Calculated properties

Mg1 Rh1 Zn1 in Imma, orthorhombic (on the lattice of MgAgZn) was studied in PBEsol, where its density of states within about 0.2 eV of the Fermi energy equals 0.805 states/eV per atom, its Drude plasma energy ħω_p averaged over directions equals 4.609 eV and its ⟨ρλ⟩ (orientational average) equals 11.58 10⁻¹⁶ Ω m².

C4 Si1 Ti2 V1 in P3m1, trigonal was studied in r2SCAN+rVV10, where its density of states within about 0.2 eV of the Fermi energy equals 0.407 states/eV per atom.

La1 Pd1 Te1 in P-6m2, hexagonal was studied in SG4, where its density of states within about 0.2 eV of the Fermi energy equals 0.755 states/eV per atom, its average band velocity magnitude at E<sub>F</sub> equals 3.497 10⁵ m/s, its Drude plasma energy ħω_p averaged over directions equals 3.495 eV, its basal-plane Drude plasma energy ħω_p equals 2.940 eV, its ω<sub>p</sub> ∥ c equals 4.400 eV and its ⟨ρλ⟩ (orientational average) equals 16.17 10⁻¹⁶ Ω m².

Within LDA, Fe2 Mn1 Ti3 in P4/mmm, tetragonal (at 4 GPa) is found to have a density of states within about 0.2 eV of the Fermi energy of 0.747 states/eV per atom and a max. atomic spin moment m<sub>s</sub> of 0.001 μ_B.

Within SG4, Cu1 Pt1 Sr1 Zn1 in R3m, rhombohedral (+2.4% uniaxial strain along [1-100]) is found to have a density of states within about 0.2 eV of the Fermi energy of 0.399 states/eV per atom, an average band velocity magnitude at E<sub>F</sub> of 6.137 10⁵ m/s, a strain energy per atom of 3.899 meV per atom and a stress along the uniaxial loading direction (positive for tension) of 2.429 GPa.

Ag2 Cu1 Mg4 in R-3m, rhombohedral was studied in HSE06, where its density of states within about 0.2 eV of the Fermi energy equals 0.281 states/eV per atom.

Within r2SCAN, Cr1 Mo2 Ti1 in P4/mmm, tetragonal is found to have a density of states within about 0.2 eV of the Fermi energy of 0.757 states/eV per atom and an average band velocity magnitude at E<sub>F</sub> of 5.172 10⁵ m/s.

C1 Ge4 Si1 in P3m1, trigonal (at 3 GPa) was studied in LDA, where its density of states within about 0.2 eV of the Fermi energy equals 0.081 states/eV per atom.

Within r2SCAN, rhombohedral LaCuO<sub>3</sub> (-1.2% uniaxial strain along [11-20]) is found to have a density of states within about 0.2 eV of the Fermi energy of 0.253 states/eV per atom, a strain energy per atom of 0.599 meV per atom and a stress along the uniaxial loading direction (positive for tension) of -1.482 GPa.

In2 Rh3 Sc2 in R-3m, rhombohedral was studied in LDA, where its density of states within about 0.2 eV of the Fermi energy equals 0.501 states/eV per atom.

Within BEEF-vdW, As4 Cd2 Si1 Sn1 in I-42m, tetragonal is found to have a density of states within about 0.2 eV of the Fermi energy of 0.153 states/eV per atom.

Within LDA, HfSb2 in P4/nmm is found to have a density of states within about 0.2 eV of the Fermi energy of 0.381 states/eV per atom.